DFT results

According to r²SCAN, tetragonal cobalt thiogallate [I-4] has a maximum integrated spin magnetization within an atomic sphere of 2.34 Bohr magnetons. At the r²SCAN+rVV10 level, orthorhombic Cs2MoSe4 (cesium molybdenum selenide) [Pnma] shows a NN Mo–Se separation of 2.31 angstrom and a NN Cs–Se separation of 3.55 angstrom. At the r²SCAN+U level, Rb2CdNp3O12 [P-1] shows a magnetisation μ_0M of 0.035 T. According to r²SCAN, Rh2Zn2Ga [P4/mbm] has a 4d orbital population per Rh atom (occupied states) of 8.7, a mean energy of the filled rhodium 4d states measured from the Fermi level of -2.73 eV, a 3d orbital population per Zn atom (occupied states) of 10, a mean energy of the filled zinc 3d states measured from the Fermi level of -7.30 eV, a 4s orbital population per Ga atom (occupied states) of 1.3 and a mean energy of the filled gallium 4s states measured from the Fermi level of -7.13 eV. According to r²SCAN, tetragonal Cu5SiSb [P4/mmm] has a ħω_p (intraband, unscreened) of 6.72 eV, a smallest principal value of unscreened ħω_p of 5.06 eV, a first (lowest) plasmon energy of 1.88 eV, a transparency bandwidth above the plasmon resonance of 0.00 eV, a solar energy absorption of an opaque layer of 38 % and a visible light transmittance of a 10 nm film of 34 %. At the r²SCAN+rVV10 level, tetragonal FrSH [I4/m] shows a 1s orbital population per H atom (occupied states) of 0.8, a centre of gravity of the occupied H 1s states with respect to the top of the valence band of -6.75 eV, a 3p orbital population per S atom (occupied states) of 5.0 and a centre of gravity of the occupied S 3p states with respect to the top of the valence band of -1.12 eV. At the r²SCAN+rVV10 level, cubic tellurium [Pm-3m] shows a spectral reflectance R(λ) at 450 nm of 97 %, a spectral reflectance R(λ) at 550 nm of 97 %, a spectral reflectance R(λ) at 633 nm of 98 % and a spectral reflectance R(λ) at 650 nm of 98 %. According to r²SCAN+U, AgMnP2O7 [P21/c] has a hole effective mass at 15° from the a axis of 2.2 m₀, a hole effective mass along b of 5.7 m₀ and a valence-band hole effective mass at an angle of 15° to the reciprocal axis c* of 10 m₀. According to r²SCAN, tetragonal intermetallic Lu3NiRh2 [P4/mmm] has an average Bader volume per Lu atom of 14.1 Å³, an average Bader volume per Ni atom of 20.3 Å³ and an average Bader volume per Rh atom of 23.4 Å³. At the r²SCAN+rVV10 level, monoclinic Ag2ScTe3 (silver scandium telluride) [C2/m] shows a 4d orbital population per Ag atom (occupied states) of 9.8, a mean energy of the filled silver 4d states measured from the Fermi level of -4.31 eV, a 3d orbital population per Sc atom (occupied states) of 1.8, a mean energy of the filled scandium 3d states measured from the Fermi level of -1.90 eV, a 5s orbital population per Te atom (occupied states) of 1.8 and a mean energy of the filled tellurium 5s states measured from the Fermi level of -10.90 eV. At the r²SCAN+rVV10 shifted to the HSE06 gap level, monoclinic InPuBr4 (indium plutonium bromide) [C2/c] shows a calculated energy difference ΔE (absorption onset minus band gap) of 0.29 eV, a direct optical absorption onset E_onset at 10 μm⁻¹ of 4.83 eV, a 589 nm absorption coefficient due to k-conserving transitions of 0.00 per μm and a photovoltaic efficiency limit of a 0.5 μm film from direct optical transitions of 8.0 %. At the r²SCAN level, monoclinic AcN2 (actinium nitride) [C2/c] shows a minimum N–N interatomic distance of 1.31 angstrom and a NN Ac–N separation of 2.47 angstrom. According to r²SCAN+rVV10 shifted to the HSE06 gap, KPt2Se3 [R-3m] has a calculated energy difference ΔE (absorption onset minus band gap) of 0.05 eV, a direct optical absorption onset E_onset at 10 μm⁻¹ of 2.04 eV, a 589 nm absorption coefficient due to k-conserving transitions of 13 per μm and a photovoltaic efficiency limit of a 0.5 μm film from direct optical transitions of 28.6 %. According to r²SCAN, Rb3InSi5O12(OH)2 [Cc] has an average electron effective mass of 0.48 m₀. At the r²SCAN level, iridium-193 Mössbauer spectra of hexagonal Sc3IrAl3Si2 (scandium iridium aluminum silicide) [P-62m] shows an iridium isomer shift referenced to metallic iridium of 1.00 mm/s. According to r²SCAN, rhombohedral K7PbBi2B15O30 [R32] has a bulk modulus (K) of 45.7 GPa. At the HSE06 level, monoclinic Tl2BaMoCl8 (thallium barium molybdenum chloride) [P2/m] shows a calculated lowest direct bandgap of 1.32 eV. At the r²SCAN+U shifted to the HSE06 gap level, Y3MoO6 [R-3] shows a refractive index at 589 nm (E ⊥ c) of 2.09 and a real part of the refractive index for E ∥ c at 589 nm of 2.08. According to r²SCAN, tetragonal Pd4Ag3Te (palladium silver telluride) [I4/mmm] has an ε_1 at 633 nm of -5.2 and an imaginary relative permittivity (2nk) at 633 nm of 18. According to r²SCAN, hexagonal intermetallic Y3Mg3PtAu2 [P-62m] (remark: metallic, and in good metals electrons carry most of the heat) has a bulk-to-shear modulus ratio of 3.65, a longitudinal sound velocity of 3.78 km/s, a transverse acoustic velocity of 1.69 km/s, an average sound speed v_avg of 1.91 km/s, a Debye temp. of 202 K and an amorphous limit of the lattice thermal conductivity of 0.50 W/mK. At the r²SCAN+rVV10 level, triclinic C6H17AsN2O5 [P-1] shows a calculated energy band gap of 4.5 eV. At the r²SCAN level, Li3Ir2Ga3 [R3m] shows a volume-specific absorption cross-section σ_abs/V of a small sphere in H₂O (400–700 nm) of 23 μm²/μm³ and a volume-specific absorption cross-section σ_abs/V of a small sphere in H₂O (700–1350 nm) of 3.7 μm²/μm³. At the r²SCAN level, orthorhombic intermetallic Y3Ir2Pd [Cmmm] shows a calculated energy band gap of 0.0 eV. According to r²SCAN, monoclinic Cu2Si (copper silicide) [Cm] has a 3d orbital population per Cu atom (occupied states) of 9.7, a mean energy of the filled copper 3d states measured from the Fermi level of -3.97 eV, a 3p orbital population per Si atom (occupied states) of 3.2 and a mean energy of the filled silicon 3p states measured from the Fermi level of -4.95 eV. At the r²SCAN level, orthorhombic intermetallic NiCu14Sn [Amm2] shows a Ni 3d projected DOS at the Fermi level (states/eV per Ni atom) of 0.61, a Cu 3d projected DOS at the Fermi level (states/eV per Cu atom) of 0.099, a Sn 5s projected DOS at the Fermi level (states/eV per Sn atom) of 0.049 and a Sn 5p projected DOS at the Fermi level (states/eV per Sn atom) of 0.44. At the HSE06 level, TlBeSbCl6 [P3] shows a calculated energy band gap of 4.8 eV. At the r²SCAN level, olivine-type NaSmGeO4 shows a conduction-band density-of-states effective mass of 0.45 m₀, a N_C (300 K) of 7.6e+18 cm⁻³, a spacing of the two lowest CBs of 1.22 eV, a hole eff. mass of 3.3 m₀, a hole DOS effective mass of 6.4 m₀ and an effective density of states for holes at T = 300 K of 4.1e+20 cm⁻³. According to r²SCAN + spin-orbit coupling, tetragonal RbK2TeF [P4/mmm] has a spin-orbit split-off energy of 0.69 eV, a SOC-induced valence-band spin splitting of 0.00 meV, a valence-band spin-splitting coefficient α of 0.00 eV Å, a spin-splitting energy ΔE (CB) of 0.00 meV and a conduction-band spin-splitting coefficient α of 0.00 eV Å. According to r²SCAN, trigonal BiRu2O6 (bismuth ruthenium oxide) [P-31m] has a total magnetic moment per atom of 0.0 μB per atom. According to r²SCAN, DyPt2Ge2 [I4/mmm] has a L* value of 74, a colour parameter a* of 1, a b* of 8 and a chroma in the CIE L*a*b* colour space of 8. According to HSE06, monoclinic EuYSi2O7 [C2] has a calculated lowest direct bandgap of 3.45 eV. At the r²SCAN+U shifted to the HSE06 gap level, monoclinic GaTiF5 (gallium titanium fluoride) [C2/c] shows a long-wavelength refractive index of 1.76, a high-frequency dielectric constant of 3.08, a n at 589 nm of 1.83, a long-wavelength refractive-index anisotropy of 0.106, a Δn(589 nm) of 0.137 and a direct optical absorption onset E_onset at 1 μm⁻¹ of 2.90 eV.